Computed values

When an F atom (bonded to Zr of the surface; accepting an H bond from O; one of 2 alike) of reacted F2 (split into 2 × F (on Zr)) on monoclinic ZrO2(-111) hydroxylated to 4.5 bridged OH groups/nm² (θ = 0.75 nm⁻²) is calculated with PBEsol ΔSCF on r2SCAN+rVV10 geometries (remark: not checked against measurements; other products may be lower), the F 1s core-level shift with respect to F bound to another F in gaseous F2 is -8.30 eV.

We ran r2SCAN ΔSCF on interstitial F next to interstitial H in wurtzite GaN (space group P63mc) (charge 0, atom: F with 3 Ga at 1.94 to 2.15 Å and 5 N at 2.31 to 2.43 Å, part of the defect) (remark: such values missed their lab check, which had only other elements) and found that its F 1s core-level shift with respect to F_N in the +2 charge state is -3.00 eV, its initial-state component of the F 1s XPS chemical shift, referenced to fluorine substituting for nitrogen in the +2 charge state is -3.44 eV and its final-state contribution to the F 1s core-level shift relative to F on the N site in charge state +2 is 0.44 eV.

We ran PBEsol ΔSCF on r2SCAN+rVV10 geometries on an F atom (in C2F3O2; bonded to C; one of 2 alike) of reacted CF3COOH (split into C2F3O2 (on Al) and H (on O)) on bare α-Al2O3(0001) (coverage 0.73 per nm²) (remark: not checked against measurements; other products may be lower) and found that its F 1s core-level shift with respect to C-bound F in gaseous CF3COOH is -0.60 eV.

When an F atom (bonded to C; one of 6 alike) of intact adsorbed hexafluoroacetylacetone (enol) on bare Si0.5Ge0.5(100), with buckled dimers (p(2×2)) (coverage 0.82 per nm²) is calculated with PBEsol ΔSCF on r2SCAN+rVV10 geometries (remark: not checked against measurements; one random arrangement of the alloy), the ΔBE(F 1s) relative to F in gas-phase hfacH with F–C bond length 1.34 Å is -1.52 eV.

We ran r2SCAN ΔSCF on r2SCAN+rVV10 geometries on an F atom (bonded to Al and Ru of the surface; one of 2 alike) of reacted CF3 (split into CF (on Ru) and 2 × F (on Al and Ru)) on clean RuAl(110) (θ = 1.00 nm⁻²) (remark: not checked against measurements; other products may be lower) and found that its F 1s BE shift (after adding the work function of the surface without adsorbates, reference: F attached to H in HF vapor) is -5.27 eV, its initial-state term of ΔEB(F 1s) relative to F attached to H in HF gas, after adding the work function Φ of the adsorbate-free surface is 0.08 eV and its final-state effect on the F 1s core-electron binding energy shift from F bonded to H in gaseous HF, with energy scales aligned by adding the adsorbate-free surface's work function is -5.35 eV.

We ran r2SCAN ΔSCF on Cl on C's site next to interstitial F in 4H-SiC (space group P63mc) (4H polytype, charge +2, on the C site with 4 Si at 1.89 Å, atom: F with 3 Si at 1.82 to 2.16 Å, 1 Cl at 2.25 Å and 4 C at 2.31 to 2.35 Å, part of the defect) (remark: such values missed their lab check, which had only other elements) and found that its F 1s core-level shift with respect to F_C in the +1 charge state is -0.87 eV, its initial-state component of the F 1s XPS chemical shift, referenced to fluorine substituting for carbon in the +1 charge state is -0.90 eV and its final-state contribution to the F 1s core-level shift relative to F on the C site in charge state +1 is 0.03 eV.

We ran PBEsol ΔSCF on r2SCAN+rVV10 geometries on an F atom (in F2S; bonded to S; one of 2 alike) of reacted SF4 (split into F2S (on Si) and 2 × F (on Si)) on 2×1-reconstructed Si(100) slab with both atoms of every dimer singly H-terminated (θ = 0.85 nm⁻²) (remark: not checked against measurements; other products may be lower) and found that its F 1s CLS w.r.t. site-averaged S-bound F in SF4(g) is -4.59 eV.

We ran RPBE ΔSCF on r2SCAN+rVV10 geometries on an F atom (bonded to 3 Co of the surface; one of 2 alike) of reacted SF6 (split into F4S (on Co) and 2 × F (on Co)) on pristine Co(0001) (θ = 1.19 nm⁻²) (remark: not checked against measurements; other products may be lower) and found that its F 1s BE shift (after adding the work function of the surface without adsorbates, reference: F attached to S in SF6 vapor) is -6.04 eV.

We ran PBEsol ΔSCF on r2SCAN geometries on Al on Ge's site next to interstitial F in diamond-cubic Ge (space group Fd-3m) (at the measured lattice, charge 0, atom: F with 1 Al at 1.74 Å and 1 Ge at 1.90 Å, part of the defect) (remark: such values missed their lab check, which had only other elements; one k-point can split like atoms by about 0.3 eV) and found that its F 1s BE shift referenced to the F_i defect with charge -1 is 3.85 eV.

When an F atom (bonded to C; one of 3 alike) of intact adsorbed CF3COOH on dried amorphous SiO2, with strained, exposed Si and 1.4 free OH per nm² (coverage 0.69 per nm²) is calculated with PBEsol ΔSCF on r2SCAN+rVV10 geometries (remark: not checked against measurements; one small patch, and a learned potential made the glass; the surface is metastable, as it has a lower form; at best metastable, as a reacted form is lower), the F 1s core-level shift with respect to C-bound F in gaseous CF3COOH is 0.66 eV.

When an F atom (in F5Mo; bonded to Mo; one of 3 alike) of the adsorbed product of the step MoF6 → MoF5* + F* on pristine Ir(111) (θ = 0.98 nm⁻²) is calculated with RPBE ΔSCF on r2SCAN+rVV10 geometries (remark: not checked against measurements; the product may have lower forms), the F 1s BE shift (after adding the work function of the surface without adsorbates, reference: F attached to Mo in MoF6 vapor) is -3.87 eV.

We ran PBEsol ΔSCF on r2SCAN+rVV10 geometries on an F atom (bonded to 2 Ti of the surface) of reacted MoF6 (split into F5MoO (with O from the slab, on Ti) and F (on Ti)) on anatase TiO2(001) hydroxylated to 4.7 terminal OH groups/nm² (θ = 0.78 nm⁻²) (remark: not checked against measurements; the real surface's full reconstruction is left out; other products may be lower) and found that its F 1s core-level shift with respect to Mo-bound F in gaseous MoF6 is -2.88 eV.

When an F atom (bonded to Ga of the surface; F-surface Ga 1.74 Å) of reacted XeF2 (split into Xe (on Zn) and 2 × F (on Ga)) on InGaZnO4 (amorphous, bare surface) (θ = 0.86 nm⁻²) is calculated with r2SCAN ΔSCF on r2SCAN+rVV10 geometries (remark: not checked against measurements; one small patch, and a learned potential made the glass; other products may be lower), the F 1s core-level shift with respect to Xe-bound F in gaseous XeF2 is -1.13 eV, the initial-state F 1s chemical shift referenced to Xe-bonded F in the free XeF2 molecule is -0.70 eV and the final-state component ΔE_final of the F 1s shift from F bonded to Xe in XeF2 gas is -0.43 eV.

We ran r2SCAN ΔSCF on r2SCAN+rVV10 geometries on an F atom (in C2F3O2; bonded to C; one of 3 alike) of reacted CF3COOH (split into C2F3O2 (on Ti) and H (on N)) on clean TiN(100) (θ = 0.86 nm⁻²) (remark: not checked against measurements; other products may be lower; the hole is probably overscreened in this small cell; a charge-transfer final state, so the main line may lie higher) and found that its F 1s BE shift (after adding the work function of the surface without adsorbates, reference: F attached to C in CF3COOH vapor) is -2.71 eV and its final-state effect on the F 1s core-electron binding energy shift from F bonded to C in gaseous CF3COOH, with energy scales aligned by adding the adsorbate-free surface's work function is -1.67 eV.

We ran RPBE ΔSCF on r2SCAN+rVV10 geometries on an F atom (bonded to Ru of the surface; one of 2 alike) of reacted XeF2 (split into Xe (on Ru) and 2 × F (on Ru)) on Ru(0001) with one hcp-bound O atom per four top-layer Ru atoms (2×2 periodicity) (θ = 0.99 nm⁻²) (remark: not checked against measurements; other products may be lower) and found that its F 1s BE shift (after adding the work function of the surface without adsorbates, reference: F attached to Xe in XeF2 vapor) is -4.14 eV.

When an F atom (bonded to Cl; accepting an H bond from N; one of 3 alike) of intact adsorbed ClF3 on a-Si3N4 with 4.3 NH2 sites and 4.3 NH sites per nm² of surface (θ = 0.86 nm⁻²) is calculated with PBEsol ΔSCF on r2SCAN+rVV10 geometries (remark: not checked against measurements; one small patch, and a learned potential made the glass; the surface is metastable, as it has a lower form; at best metastable, as a reacted form is lower; less sure, as electrons probably drifted into a level that the hole pulls down), the ΔBE(F 1s) vs. F bonded to Cl at 1.71 Å in ClF3(g) is -4.12 eV.

We ran HSE06 ΔSCF on r2SCAN+rVV10 geometries on an F atom (bonded to Hf of the surface; accepting an H bond from O) of reacted HF (split into F (on Hf) and H (on O)) on bare monoclinic HfO2(-111) (coverage 0.76 per nm²) (remark: not checked against measurements; other products may be lower) and found that its F 1s core-level shift with respect to H-bound F in gaseous HF is -5.22 eV.

We ran HSE06 ΔSCF on r2SCAN geometries on the N_S–F_S center in 2H-molybdenum disulfide (space group P63/mmc) (2H polytype, at the measured lattice, charge 0, atom: F with 3 Mo at 2.27 Å and 1 N at 2.41 Å, part of the defect) (remark: such values missed their lab check, which had only other elements) and found that its F 1s core-level shift with respect to F_S in the -1 charge state is 1.27 eV.

When an F atom (bonded to 3 Mo of the surface) of reacted SiF4 (split into F3Si (on Mo) and F (on Mo)) on bare Mo(110) (coverage 0.89 per nm²) is calculated with PBEsol ΔSCF on r2SCAN+rVV10 geometries (remark: not checked against measurements; other products may be lower), the F 1s BE shift (after adding the work function of the surface without adsorbates, reference: F attached to Si in SiF4 vapor) is -5.05 eV.

When an F atom (bonded to C, and to W of the surface) of intact adsorbed hexafluoroacetylacetone (enol) on pristine W(110) (θ = 0.88 nm⁻²) is calculated with r2SCAN ΔSCF on r2SCAN+rVV10 geometries (remark: not checked against measurements), the core-level F 1s binding-energy shift (relative to F bonded to C in gaseous Hhfac, 1.34 Å from its heavy neighbour, after adding the adsorbate-free surface's work function) is -2.29 eV, the initial-state part of the F 1s shift (relative to F bonded to C in gaseous Hhfac, 1.34 Å from its heavy neighbour, after adding the adsorbate-free surface's work function) is 0.40 eV and the final-state (screening) part of the F 1s shift (relative to F bonded to C in gaseous Hhfac, 1.34 Å from its heavy neighbour, after adding the adsorbate-free surface's work function) is -2.69 eV.

When an F atom (bonded to Al) of intact adsorbed AlF3 on bare Cu(111) (coverage 1.14 per nm²) is calculated with r2SCAN ΔSCF on r2SCAN+rVV10 geometries (remark: not checked against measurements), the F 1s BE shift (after adding the work function of the surface without adsorbates, reference: F attached to Al in AlF3 vapor) is -4.07 eV, the initial-state term of ΔEB(F 1s) relative to F attached to Al in AlF3 gas, after adding the work function Φ of the adsorbate-free surface is -1.48 eV and the final-state effect on the F 1s core-electron binding energy shift from F bonded to Al in gaseous AlF3, with energy scales aligned by adding the adsorbate-free surface's work function is -2.59 eV.